Cu3In2Ni in P-3m1, #164 ((10-10)-plane biaxial strain: +1.2%) was studied in r²SCAN, where its electronic DOS in a window of about ±0.2 eV centered on the Fermi energy equals 0.296 states/eV per atom, its strain-induced change in total energy equals 1.784 meV/atom and its mean in-plane stress σ∥ (positive = tensile) equals 1.759 GPa.
Within LDA, CaI2 in R-3m, #166 is found to have a mean atomic volume of 37.6 A^3/atom.
CsAsH in P-1 was studied in LDA, where its mean atomic volume equals 25.5 A^3/atom.
ordered Rb0.5Li0.5I in Cmcm, #63 was studied in r²SCAN, where its mean atomic volume equals 40.2 A^3/atom.
Within r²SCAN+D3(BJ), Bi4Se3 in R-3m is found to have a lattice constant a of 4.260 Å, a length of lattice vector c of 82.39 Å, a volumetric mass density of 8.254 g/cm³ and a mean nearest-neighbour distance of 2.940 Å.
Within CAM-B3LYP, BrClH2Na4O2 in Pm, #6 (uniaxial strain ε = -2% along [010]) is found to have a calculated bandgap energy of 7.61 eV.
Within r²SCAN0, InS4Sb in P2/m, #10 is found to have a calculated bandgap energy of 2.09 eV.
Within PBEsol, ordered Ga0.4Al0.6P0.6As0.4 in R3m, #160 is found to have an εs of 12.0.